Compound  Space group  Case  Functional  Softest optical mode frequency at q = 0 (negative if unstable) [cm^-1]
Bi2O2Se  I4/mmm  +2% biaxial strain in the (100) plane  DFT-LDA  -25.24
orthorhombic KH2SI  Pmma, no. 51  -  PET-OMat-S (machine-learned potential)  32.13